Calculated properties

[PET-MAD-S 1.6 (machine-learned potential)] BaMoSe3 in Pm-3m: shear modulus (VRH average) = 26.50 GPa, Hill Young's modulus EH = 69.95 GPa, elastic stiffness constant C11 = 91.32 GPa, elastic stiffness constant C12 = 51.54 GPa, elastic stiffness constant C44 = 32.11 GPa, Hill-averaged Poisson ratio = 0.320
[MACE-MPA-0 (machine-learned potential)] CuHgTlTe₃ in Cm: mean atomic volume = 33.8 Å³/atom